amorphous InGaZnO₄ generated with a cooling rate of 270 K/ps, Zn atom (bonded to 4 O; 3.42 Å from the defect) at an O vacancy holding one H (charge -1; as H on metal; the missing O was bonded to 1 In, 1 Ga and 2 Zn; nearest metals Ga at 1.9 Å, Zn at 2.1 Å, In at 2.3 Å, Ga at 2.4 Å and Zn at 2.5 Å) by HSE06 on r2SCAN geometries (remark: such values missed their lab check; a learned potential made the glass; metals trap two of the electrons, and in HSE06 such forms are almost never as stable as charge +1) => QCC C_Q for Zn-67 39.3 MHz